Simulation summary

the gas-phase silylation SiH2Cl2 + Si2H6 → SiH3SiHCl2 + SiH4 by ωB97M-V//ωB97X-D3(BJ) (remark: not checked against measurements) => molar reaction enthalpy ΔrH at T = 298 K 0.1 kJ mol⁻¹, Gibbs free energy of the products relative to the reactants at 100 °C and 1 bar 1.6 kJ mol⁻¹, Gibbs free energy of the products relative to the reactants at 200 °C and 1 bar 2.3 kJ mol⁻¹, Gibbs free energy of the products relative to the reactants at 300 °C and 1 bar 3.0 kJ mol⁻¹, Gibbs free energy of the products relative to the reactants at 400 °C and 1 bar 3.9 kJ mol⁻¹
gas-phase protolysis Rh(acac)3 + CH3OH → Rh(CH3O)(acac)2 + Hacac, Hacac: acetylacetone (enol), acac: acetylacetonate by PBE0-D3(BJ)//ωB97X-D3(BJ) (remark: the same calculation in ωB97M-V missed its lab check on transition metals' reaction enthalpies) => molar reaction enthalpy ΔrH at T = 298 K 142.8 kJ mol⁻¹
the gas-phase reaction Y(OiPr)3 + NH3 → Y(NH2)(OiPr)2 + iPrOH by ωB97M-V//PBE0-D3(BJ) (remark: not checked against measurements) => ΔH(298 K) of reaction 79.6 kJ mol⁻¹, ΔGr at 298 K and 1 bar 74 kJ mol⁻¹, ΔGr at 500 K and 1 bar 67 kJ mol⁻¹, ΔGr at 700 K and 1 bar 60 kJ mol⁻¹
the gas-phase reaction Hf(CH3O)(MeCp)2(CH3) + Si(NH2)4 → Hf(CH3O)(MeCp)2(NH2) + Si(CH3)(NH2)3, second reactant: a molecular model of an amino group; surface modeled: silicon nitride by PBE0-D3(BJ)//ωB97X-D3(BJ) (remark: not checked against measurements) => molar reaction enthalpy ΔrH at T = 298 K -18.8 kJ mol⁻¹